formula & symmetry & system & lab value & functional & remark & result \\
\hline
La4Pd3Rh & #8 & ordered variant in Cc & - & hybrid DFT (HSE06) & - & theoretical band gap 0.00 eV \\
Ag8Cu & #12 & (100) biaxial strain, ε = +4.5% & - & PET-OMat-S (machine-learned potential) & - & energy relative to the unstrained cell 24.67 meV/atom; mean in-plane stress, positive in tension 4.708 GPa \\
Sc6WO12 & #148 & - & - & DFT (r2SCAN) & doubtful & electron effective mass 4.66 m_e \\
Cu2ZnZrSe3Te & #8 & - & - & DFT (PBEsol) & - & electron effective mass 0.82 m_e \\
B6PBi3Sb2 & #156 & - & - & DFT (r2SCAN) & - & lattice constant a 3.725 Å; lattice constant c 18.25 Å; density 7.319 g/cm³; mean distance to the nearest neighbour 2.229 Å; shortest distance from Sb to its first shell of neighbours 2.275 Å; longest distance from Sb to its first shell of neighbours 2.284 Å \\
CoNiGe2 & P21/m & - & - & PET-OMat-S (machine-learned potential) & - & volume 13.1 Å³/atom \\
Si4AsN3O2 & #9 & 31% unlike-species pairs, P1 ordering & - & DFT (PBEsol) & - & hole mass (harmonic mean over directions) 2.058 m_e; shear modulus (Hill average) 73.94 GPa; Young's modulus (Hill average) 181.5 GPa; highest zone-centre vibration of the computed cell 1019 cm⁻¹; energy relative to the P1 order with 54% unlike pairs -58.27 meV/atom; Poisson's ratio (Hill average) 0.227 \\
Co3IrNi4 & #123 & - & - & DFT (r2SCAN) & - & magnetic moment 1.14 μB/atom \\
LiH3O2 & #12 & (001) biaxial strain, ε = +1.5% & unstrained LiH3O2 (monoclinic, C2/m): refractive index = 1.46 (at 589 nm, least principal value, 298 K) & HSE06+BSE & - & binding energy of the lowest direct exciton 1.304 eV; energy of the lowest bright exciton 5.698 eV; refractive index at 589 nm with excitons 1.575 \\
WMn2In & #123 & - & - & MACE-MPA-0 (machine-learned potential) & - & volume 15.4 Å³/atom \\
Ag5PO4F2 & #38 & +3% uniaxial strain parallel to [100] & - & SevenNet-l3i5+D3(BJ) (machine-learned potential) & - & energy relative to the unstrained cell 1.741 meV/atom; uniaxial stress, positive in tension 1.290 GPa \\
FeMn2Ni & #10 & - & - & DFT (PBEsol) & doubtful & density of states within about 0.2 eV of the Fermi level 1.058 states/eV per atom; mean Fermi velocity 2.629 10⁵ m/s; spin polarisation near the Fermi level 21.46 %; largest spin moment on one atom 1.770 μB \\